crystal  symmetry  system  method  work function φ [eV]
Al₂Co₃Si(10-12) surface  #164  -  r²SCAN  4.81
Pd13Te2  P-1  (221) surface  r²SCAN  4.98
Sc₅GeTe₄(001) surface  #87  -  PBEsol  3.58
Ca2Pt7AlAs3  I-4m2  (116) surface  r²SCAN  4.60
AlCo₂Fe₂(110) surface  #139  -  r²SCAN  4.71
Zr3Fe4Si4  Immm  (121) surface  r2SCAN+rVV10  4.27
SrGa4  I4/mmm  (101) surface  r²SCAN  2.99
Pt₇YSb₂(118) surface  #139  -  r²SCAN  4.77